DFT results

An O atom (bonded to 1 In and 3 Zn; to 2 In and 2 Zn without the defect; 2.71 Å from the defect) at interstitial H (charge +1; as a hydroxyl; nearest metals Zn at 2.3 Å, Ga at 2.4 Å, Zn at 2.8 Å, Zn at 2.9 Å and Zn at 3.1 Å) in underdense amorphous InGaZnO4 of density 5.53 g/cm³ was studied in DFT-r2SCAN (remark: such values missed their lab check; a learned potential made the glass; the sign means little, as η is near 1), where its quadrupole coupling C_Q of ¹⁷O equals 3.07 MHz and its field-gradient asymmetry η equals 0.95.

Within LAK on r²SCAN geometries, an O atom (bonded to 1 Ga and 3 Zn at 1.87 to 2.08 Å) in amorphous In-Ga-Zn-O (In:Ga:Zn = 1:3:2) (defect-free, quenched sample 3) (remark: such values missed their lab check; a learned potential made the glass) is found to have a quadrupole coupling C_Q of ¹⁷O of 2.60 MHz.

An O atom (bonded to 2 In and 2 Zn at 1.91 to 2.12 Å) in In-Zn-O in the amorphous phase (In:Zn at. ratio 1:1) (defect-free, quenched sample 1) was studied in LAK on r²SCAN geometries (remark: such values missed their lab check; a learned potential made the glass), where its quadrupole coupling C_Q of ¹⁷O equals -1.40 MHz.

An O atom (bonded to 1 Ga and 3 Zn; 3.45 Å from the defect) at an O vacancy holding one H (charge -1; as H on metal; the missing O was bonded to 2 Ga and 2 Zn; nearest metals Ga at 1.1 Å, Ga at 1.7 Å, Zn at 2.5 Å, Ga at 3.2 Å and Zn at 3.4 Å) in Ga-Zn-O in the amorphous phase (Ga:Zn at. ratio 2:1) was studied in HSE06 on r²SCAN geometries (remark: such values missed their lab check; a learned potential made the glass; metals trap two of the electrons, and in HSE06 such forms are almost never as stable as charge +1; includes a lasting rearrangement of the glass; the sign means little, as η is near 1), where its quadrupole coupling C_Q of ¹⁷O equals 3.79 MHz.

Within HSE06 on r²SCAN geometries, an O atom (neighbours Zn at 2.00 Å (which has 3 O), In at 2.09 Å (5 O), Zn at 2.17 Å (5 O), Zn at 2.19 Å (4 O); 2.9 Å from the defect) at an O vacancy (charge 0; the missing O was bonded to 2 In and 2 Zn; nearest metals In at 1.6 Å, Zn at 1.8 Å, Zn at 2.1 Å, In at 2.3 Å and Ga at 3.7 Å) in amorphous In-Ga-Zn-O (In:Ga:Zn = 5:1:6) (remark: such values missed their lab check; a learned potential made the glass) is found to have a quadrupole coupling C_Q of ¹⁷O of 5.31 MHz and a field-gradient asymmetry η of 0.48.

An O atom (bonded to 1 In and 2 Zn at 1.92 to 2.08 Å) in amorphous In-Ga-Zn-O (In:Ga:Zn = 1:3:6) (defect-free, quenched sample 2) was studied in HSE06 on r²SCAN geometries (remark: such values missed their lab check; a learned potential made the glass), where its quadrupole coupling C_Q of ¹⁷O equals 5.51 MHz.

An O atom (bonded to 1 In, 1 Ga and 2 Zn at 1.86 to 2.26 Å) in amorphous In-Ga-Zn-O (In:Ga:Zn = 1:1:2) (defect-free, quenched sample 1) was studied in LAK on r²SCAN geometries (remark: such values missed their lab check; a learned potential made the glass), where its quadrupole coupling C_Q of ¹⁷O equals 1.63 MHz.

Within HSE06 on r²SCAN geometries, an O atom (bonded to 3 Ga; 2.69 Å from the defect) at interstitial H (charge -1; as a hydroxyl; nearest metals Ga at 2.4 Å, Ga at 2.4 Å, Ga at 2.8 Å, Ga at 3.0 Å and Ga at 3.3 Å) in amorphous Ga2O3 (remark: such values missed their lab check; a learned potential made the glass; metals trap two of the electrons, and in HSE06 such forms are almost never as stable as charge +1; includes a lasting rearrangement of the glass) is found to have a quadrupole coupling C_Q of ¹⁷O of 5.88 MHz.

Within LAK on r²SCAN geometries, an O atom (bonded to 2 In and 1 Ga; 3.93 Å from the defect) at interstitial H (charge +1; as a hydroxyl; nearest metals Ga at 2.3 Å, Ga at 2.4 Å, Ga at 2.6 Å, Zn at 2.7 Å and In at 2.7 Å) in amorphous In-Ga-Zn-O (In:Ga:Zn = 2:2:1) (remark: such values missed their lab check; a learned potential made the glass) is found to have a quadrupole coupling C_Q of ¹⁷O of 5.18 MHz.

An O atom (bonded to 2 In and 2 Ga; 2.69 Å from the defect) at interstitial H (charge -1; as H on metal; nearest metals Ga at 1.7 Å, In at 2.3 Å, Ga at 2.5 Å, In at 2.8 Å and In at 3.1 Å) in In-Ga-O in the amorphous phase (In:Ga at. ratio 1:5) was studied in DFT-r2SCAN (remark: such values missed their lab check; a learned potential made the glass; usually not the lowest form at this charge), where its quadrupole coupling C_Q of ¹⁷O equals 3.52 MHz and its field-gradient asymmetry η equals 0.45.

An O atom (bonded to 1 Ga and 2 Zn at 1.84 to 1.94 Å) in Ga-Zn-O in the amorphous phase (Ga:Zn at. ratio 1:2) (defect-free, quenched sample 2) was studied in HSE06 on r²SCAN geometries (remark: such values missed their lab check; a learned potential made the glass), where its quadrupole coupling C_Q of ¹⁷O equals 6.09 MHz.

Within DFT-r2SCAN, an O atom (bonded to 2 In and 2 Zn at 1.92 to 2.17 Å) in amorphous In-Ga-Zn-O (In:Ga:Zn = 2:1:1) (defect-free, quenched sample 1) (remark: such values missed their lab check; a learned potential made the glass; the sign means little, as η is near 1) is found to have a quadrupole coupling C_Q of ¹⁷O of 1.48 MHz and a field-gradient asymmetry η of 0.97.

An O atom (bonded to 3 In at 2.07 to 2.14 Å) in In2O3 with an amorphous structure (defect-free, quenched sample 3) was studied in DFT-r2SCAN (remark: such values missed their lab check; a learned potential made the glass), where its quadrupole coupling C_Q of ¹⁷O equals 1.33 MHz and its field-gradient asymmetry η equals 0.71.

Within DFT-r2SCAN, an O atom (bonded to 3 In and 1 Zn; 2.65 Å from the defect) at an O vacancy holding one H (charge -1; as H on metal; the missing O was bonded to 2 In, 1 Ga and 1 Zn; nearest metals In at 1.5 Å, In at 1.8 Å, In at 2.6 Å, In at 2.8 Å and Ga at 3.4 Å) in amorphous In-Ga-Zn-O (In:Ga:Zn = 2:3:1) (remark: such values missed their lab check; a learned potential made the glass; metals trap two of the electrons, and in HSE06 such forms are almost never as stable as charge +1) is found to have a quadrupole coupling C_Q of ¹⁷O of -3.24 MHz and a field-gradient asymmetry η of 0.71.

An O atom (bonded to 1 Ga and 2 Zn; 3.30 Å from the defect) at interstitial H (charge -1; as a hydroxyl; nearest metals Zn at 2.2 Å, Zn at 2.4 Å, Zn at 2.4 Å, Ga at 2.6 Å and In at 2.9 Å) in amorphous In-Ga-Zn-O (In:Ga:Zn = 1:1:4) was studied in LAK on r²SCAN geometries (remark: such values missed their lab check; a learned potential made the glass; it may ionize in a larger cell; metals trap two of the electrons, and in HSE06 such forms are almost never as stable as charge +1; the sign means little, as η is near 1), where its quadrupole coupling C_Q of ¹⁷O equals 3.59 MHz.

Within DFT-r2SCAN, an O atom (bonded to 2 In and 2 Ga; 3.39 Å from the defect) at an O vacancy holding one H (charge +1; as H on metal; the missing O was bonded to 1 In and 2 Ga; nearest metals Ga at 2.1 Å, In at 2.3 Å, Ga at 2.7 Å, Ga at 3.3 Å and In at 3.5 Å) in In-Ga-O in the amorphous phase (In:Ga at. ratio 3:1) (remark: such values missed their lab check; a learned potential made the glass) is found to have a quadrupole coupling C_Q of ¹⁷O of -1.77 MHz and a field-gradient asymmetry η of 0.85.

Within DFT-r2SCAN, an O atom (bonded to 3 In; 2.37 Å from the defect) at interstitial H (charge -1; as a hydroxyl; nearest metals Ga at 2.3 Å, In at 2.5 Å, In at 2.5 Å, In at 2.8 Å and Ga at 2.9 Å) in amorphous In-Ga-Zn-O (In:Ga:Zn = 3:1:1) (remark: such values missed their lab check; a learned potential made the glass; it may ionize in a larger cell; metals trap two of the electrons, and in HSE06 such forms are almost never as stable as charge +1; includes a lasting rearrangement of the glass) is found to have a quadrupole coupling C_Q of ¹⁷O of 5.68 MHz and a field-gradient asymmetry η of 0.20.

An O atom (bonded to 4 In; 3.10 Å from the defect) at interstitial H (charge -1; as H on metal; nearest metals Zn at 1.6 Å, In at 2.1 Å, In at 2.9 Å, In at 3.0 Å and In at 3.1 Å) in amorphous In-Ga-Zn-O (In:Ga:Zn = 4:2:3) was studied in LAK on r²SCAN geometries (remark: such values missed their lab check; a learned potential made the glass; usually not the lowest form at this charge), where its quadrupole coupling C_Q of ¹⁷O equals -3.06 MHz.

Within LAK on r²SCAN geometries, an O atom (bonded to 3 In; 2.99 Å from the defect) at interstitial H (charge -1; as a hydroxyl; nearest metals In at 2.5 Å, In at 2.6 Å, In at 2.6 Å, In at 2.7 Å and In at 3.0 Å) in In-Zn-O in the amorphous phase (In:Zn at. ratio 5:1) (remark: such values missed their lab check; a learned potential made the glass; it may ionize in a larger cell; metals trap two of the electrons, and in HSE06 such forms are almost never as stable as charge +1; includes a lasting rearrangement of the glass) is found to have a quadrupole coupling C_Q of ¹⁷O of -3.36 MHz.

Within LAK on r²SCAN geometries, an O atom (bonded to 1 In and 2 Ga; to 1 In and 3 Ga without the defect; 2.09 Å from the defect) at an O vacancy (charge +2; the missing O was bonded to 1 In and 2 Ga; nearest metals Ga at 2.1 Å, In at 2.1 Å, Ga at 2.2 Å, Ga at 2.6 Å and Ga at 3.4 Å) in In-Ga-O in the amorphous phase (In:Ga at. ratio 1:2) (remark: such values missed their lab check; a learned potential made the glass; includes a lasting rearrangement of the glass) is found to have a quadrupole coupling C_Q of ¹⁷O of 5.39 MHz.

An O atom (bonded to 2 Ga and 2 Zn at 1.88 to 2.12 Å) in amorphous In-Ga-Zn-O (In:Ga:Zn = 2:1:2) (defect-free, quenched sample 2) was studied in HSE06 on r²SCAN geometries (remark: such values missed their lab check; a learned potential made the glass), where its quadrupole coupling C_Q of ¹⁷O equals -3.12 MHz.

An O atom (bonded to 4 In at 2.19 to 2.36 Å) in amorphous In-Ga-Zn-O (In:Ga:Zn = 10:1:1) (defect-free, quenched sample 3) was studied in DFT-r2SCAN (remark: such values missed their lab check; a learned potential made the glass), where its quadrupole coupling C_Q of ¹⁷O equals -1.49 MHz and its field-gradient asymmetry η equals 0.80.

An O atom (bonded to 1 In and 2 Ga; 2.80 Å from the defect) at an O vacancy (charge +2; the missing O was bonded to 1 In and 2 Ga; nearest metals Ga at 2.1 Å, Ga at 2.3 Å, Ga at 2.5 Å, In at 2.9 Å and Ga at 2.9 Å) in amorphous In-Ga-Zn-O (In:Ga:Zn = 1:4:1) was studied in HSE06 on r²SCAN geometries (remark: such values missed their lab check; a learned potential made the glass), where its quadrupole coupling C_Q of ¹⁷O equals 5.22 MHz.

An O atom (bonded to 3 Ga; 3.39 Å from the defect) (the higher in coupling of 2 such) at an O vacancy (charge +2; the missing O was bonded to 2 Ga and 1 Zn; nearest metals Ga at 2.0 Å, Zn at 2.4 Å, Ga at 2.9 Å, Ga at 3.0 Å and Ga at 3.1 Å) in Ga-Zn-O in the amorphous phase (Ga:Zn at. ratio 5:1) was studied in HSE06 on r²SCAN geometries (remark: such values missed their lab check; a learned potential made the glass; includes a lasting rearrangement of the glass), where its quadrupole coupling C_Q of ¹⁷O equals 6.15 MHz.